Simulation summary

a-Ge-Te-Si-Sb (31 at.% Te, 17 at.% Si and 16 at.% Sb, balance Ge)
functional: r2SCAN+rVV10
remark: a learned potential made the glass
density: 5.09 g/cm³

amorphous Si16Sb12Te49S23
functional: r2SCAN+rVV10
remark: a learned potential made the glass; this method failed its lab check; its conductivities tend to be low
κ_AF at 300 K: 0.118 W/(m K)
300 K thermal diffusivity: 0.105 mm²/s

a-SiCaON (34.7 at.% Si, 2.2 at.% Ca, 46.1 at.% O and 17 at.% N)
functional: r2SCAN+rVV10
remark: a learned potential made the glass; the cells have voids
density: 2.43 g/cm³

a-Si:H (35 at.% H, 1.953 g/cc)
functional: r2SCAN+rVV10
remark: a learned potential made the glass; the alloy has partly unmixed
hydrostatic pressure: 2.2 GPa

amorphous aluminum silicon oxide (Si/(Al+Si) = 0.38)
functional: r2SCAN+rVV10
remark: a learned potential made the glass
harmonic specific heat at 100 K: 0.246 J g⁻¹ K⁻¹
harmonic specific heat at 150 K: 0.410 J g⁻¹ K⁻¹
harmonic specific heat at 200 K: 0.552 J g⁻¹ K⁻¹
harmonic specific heat at 250 K: 0.670 J g⁻¹ K⁻¹
harmonic specific heat at 300 K: 0.767 J g⁻¹ K⁻¹
harmonic specific heat at 400 K: 0.907 J g⁻¹ K⁻¹

a-Se-As-Sb-Si (31 at.% As, 28 at.% Sb and 7 at.% Si, balance Se)
functional: r2SCAN with HSE06's shift
remark: a learned potential made the glass
refractive index n at λ = 1550 nm: 4.025

a-AlSiHfON (23.6 at.% Al, 10.9 at.% Si, 7.6 at.% Hf, 29 at.% O and 29 at.% N)
functional: r2SCAN+rVV10
remark: a learned potential made the glass
harmonic specific heat at 100 K: 0.156 J g⁻¹ K⁻¹
harmonic specific heat at 150 K: 0.264 J g⁻¹ K⁻¹
harmonic specific heat at 200 K: 0.359 J g⁻¹ K⁻¹
harmonic specific heat at 250 K: 0.439 J g⁻¹ K⁻¹
harmonic specific heat at 300 K: 0.503 J g⁻¹ K⁻¹
harmonic specific heat at 400 K: 0.593 J g⁻¹ K⁻¹

amorphous silicon aluminum boron oxide (Al/(Si+Al+B) = 0.38, B/(Si+Al+B) = 0.05)
functional: r2SCAN+rVV10
remark: a learned potential made the glass
density: 2.376 g/cm³
modulus of elasticity: 74.042 GPa
average cation coordination: 4.009
average bond distance: 1.671 angstrom
ΔE_form: -2.992 eV atom⁻¹

amorphous zirconium lanthanum barium germanium oxide (La/(Zr+La+Ba+Ge) = 0.38, Ba/(Zr+La+Ba+Ge) = 0.15, Ge/(Zr+La+Ba+Ge) = 0.07)
functional: r2SCAN+rVV10
remark: a learned potential made the glass; this method failed its lab check; its conductivities tend to be low
Allen–Feldman thermal conductivity κ_AF at T = 600 K: 0.779 W/(m K)

amorphous Si63Ge26Nb11 oxide
functional: r2SCAN+rVV10
remark: a learned potential made the glass; this method failed its lab check; its conductivities tend to be low
κ_AF at 300 K: 0.713 W/(m K)
300 K thermal diffusivity: 0.415 mm²/s

a-SiAlYON (22.4 at.% Si, 9.4 at.% Al, 4.3 at.% Y, 60.7 at.% O and 3.2 at.% N)
functional: DFT (r2SCAN)
remark: a learned potential made the glass
energy of formation per atom: -2.947 eV atom⁻¹

a-HfAlON (33.4 at.% Hf, 1.8 at.% Al, 55.8 at.% O and 9.1 at.% N)
functional: r2SCAN+rVV10
remark: a learned potential made the glass
average Z*(Al): 3.08 e
average Z*(Hf): 4.95 e
average Z*(N): -3.11 e
average Z*(O): -2.56 e